First-principles data

trigonal PbGe2SeTe2 (space group P3m1)
functional: HSE06
remark: doubtful: it includes the strain energy of another functional's geometry
formation enthalpy: -0.2 eV per atom

tetragonal CdNa2SiSe4 (space group I-4)
functional: r2SCAN-L
formation enthalpy: -0.9 eV per atom

monoclinic Y4Ge2Br3Cl (space group Cm)
functional: HSE06+D3(BJ)
remark: doubtful: it includes the strain energy of another functional's geometry
formation enthalpy: -1.8 eV per atom

cubic GaLaAgCa (space group F-43m)
functional: r2SCAN
formation enthalpy: -0.5 eV per atom

Na2AlGaSe4 (space group I-4)
functional: PET-OMAD-S (machine-learned potential)
formation enthalpy: -0.9 eV per atom

rhombohedral HfCdN2 (space group R-3m)
functional: PBEsol
formation enthalpy: -0.8 eV per atom

Pt3In2Te2 (space group R-3m)
functional: SevenNet-0 (machine-learned potential)
formation enthalpy: -0.4 eV per atom

tetragonal GaLi2BTe4 (space group I-4)
functional: MACE-MPA-0 (machine-learned potential)
formation enthalpy: -0.4 eV per atom

cubic Zr3As (space group Pm-3n)
functional: HSE06
formation enthalpy: -0.4 eV per atom

Zr3Ti5N4 (space group Imm2)
functional: PBEsol
formation enthalpy: -1.4 eV per atom

tetragonal Ta2HfN (space group P4/nmm)
functional: r2SCAN+D3(BJ)
formation enthalpy: -0.9 eV per atom

TlRbHgTe (space group F-43m)
functional: HSE06
formation enthalpy: -0.5 eV per atom